* Al1 O3 Y1 (Pnma): DFT-r2SCAN strain at the best simple match to Si(001) 4.4 %